CrRu2Zn2 in I4/mmm by MACE-MPA-0 (machine-learned potential) -> Hill-averaged shear modulus GH 70.92 GPa, VRH Young's modulus 185.5 GPa, elastic stiffness coefficient c11 246.4 GPa, elastic stiffness coefficient c12 115.2 GPa, elastic stiffness coefficient c13 140.8 GPa, elastic stiffness coefficient c33 174.9 GPa
HfPd2Cu in P4/mmm by LDA -> N(E) within ~0.4 eV of EF 0.877 states/eV per atom
AgBi in Pmma by PBEsol -> mean atomic volume 23.9 Å³/atom
Hf2Zr4Pt3Rh3 in Pmmm, 1 + 1 superlattice by PBEsol -> enthalpy of formation -0.97 eV per atom